Simulation summary

crystal  system  theory  remark  result
α-cristobalite SiO2(101) with 4.9 single Si-OH groups per nm²  reaction O-La(C5H5)2* + O3 → O-La(C5H5)(C5H5O3)* (oxidant's insertion; following O-H* + LaCp3 → O-La(C5H5)2* + CpH; the grafted La is bonded to two O and two OH of the surface), 1.63 nm² slab cell  r2SCAN+rVV10  not checked against measurements; one determinant describes ozone poorly; other bonds change too  activation barrier relative to an intermediate 0.64 eV; transition-state energy relative to the separated reactants -0.25 eV; ΔE‡_rev (referenced to an intermediate) 0.66 eV
clean Ge(001)-(2×1)  reaction SiF4(g) → SiF3* + F* (dissociative adsorption; the two halves go to the two atoms of one dimer) at whichever two nearby dimer atoms give the lowest path (bare Ge and bare Ge), 2.56 nm² slab cell  r2SCAN+rVV10  this method missed its lab check on barriers  forward reaction barrier from the adsorbed state 0.72 eV; transition-state energy relative to the separated reactants 0.41 eV; barrier for the reverse reaction 0.89 eV; effective energy barrier (largest climb from any state to any later state on the path) 0.72 eV
H-saturated Si(100)-(2×1) dimer surface, one H per dimer atom  reaction Si-H* + Cu(acac)2 → Si-Cu(acac)* + Hacac (ligand exchange on a hydrogen-ended surface), 1.18 nm² slab cell  r2SCAN+rVV10  not checked against measurements; crowded by its periodic images  forward reaction barrier from the adsorbed state 1.24 eV; transition-state energy relative to the separated reactants 0.56 eV; ΔE‡_rev (adsorbed products) 0.87 eV; max(E_j − E_i) over all states i and later states j of the reaction path, including the desorbed state 1.24 eV
β-Si3N4(0001) with NH2 and NH coverages of 6.0 and 6.0 nm⁻²  etch step (*N)2(*NH)Si(OCH3) + H2O(g) → (*N)2(*NH)Si(OH) + CH3OH(g) (H2O replacing OCH3), periodic slab with a lateral area of 1.50 nm²  r2SCAN+rVV10  this method missed its lab check on barriers; a lower path may exist  ΔE‡ relative to the adsorbed reactants 2.50 eV; transition-state energy relative to the separated reactants 1.96 eV; ΔE‡_rev (adsorbed products → TS) 2.79 eV